| Formula | Symmetry | Case | Theory | Result |
|---|---|---|---|---|
| Sc2In2C | R-3m, No. 166 | - | DFT (PBEsol) | calculated band gap 0.0 eV |
| Ga2SSe2 | Cc | - | optB88-vdW | effective mass of electrons 0.18 m_0 |
| VPd2Ag | I4/mmm, No. 139 | fixed VPd2Cu cell | PBEsol+DMFT | highest long-lived on-site d-electron moment in the paramagnetic (PM) phase 1.496 μ_B; max. d-shell μ_inst 2.373 μ_B; quasiparticle mass enhancement factor m*/m_b 2.453 |
| Ba2RhPd | R3m, No. 160 | - | DFT (r2SCAN) | cell length a 4.493 angstrom; unit-cell parameter c 26.10 angstrom; density ρ 5.283 g/cm3; average nearest-neighbour interatomic distance 2.941 angstrom; shortest Ba–X distance (X in the first shell) 3.288 angstrom; longest Ba–neighbour distance in the first coordination sphere 3.290 angstrom |